HSE06+D3(BJ) run on near-interface S vacancy complexed with 2 F atoms at a-HfO2/monolayer WS2, defect depth 1.5 Å from interface 1, host monolayer WS2 (remark: one site in one model; one charge is only metastable; a nearby site is lower; a lower state of another sort isn't counted; includes a wider rearrangement of the stack; this method missed its lab check) finished: (-2/-3) charge transition level above the VBM of monolayer WS2 = 2.43 eV